[PBEsol on rescaled r2SCAN geometries] cubic Cu (space group Fm-3m, No. 225), cleavage through a sheet of Al on Cu sites in the (111) plane, aluminum sheet concentration 9.04/nm², equivalent to 1 in every 2 primitive planar cells, neutral supercell, split at an interlayer distance of 2.06 Å (remark: not checked against measurements): change in work of separation per Al solute atom vs. the undoped crystal, without surface relaxation = -0.26 eV, peak cohesive stress in unrelaxed cleavage, approximated by the stress at r2SCAN's peak-stress opening = 21.3 GPa, peak traction change Δσ_max/σ_max,0 relative to the pure crystal (estimated at the r²SCAN peak opening) = -9.9 %